PBE+D3(BJ) gives InBiSe₂Te [R3m] a volume of 28.3 Å³ per atom.